Computed values

ωB97M-V/SMD//B3LYP-D4 with no outer waters gives aqueous [Mo(C2O4)(H2O)4]⁺ (octahedral, quartet, ligand bound by 2 carboxyl O; ligand, in any protonation state: oxalate) a WBI(Mo–O_carboxyl) of 0.49, a WBI_min(Mo–OH2) of 0.32 and a WBI_max(Mo–OH₂) of 0.35.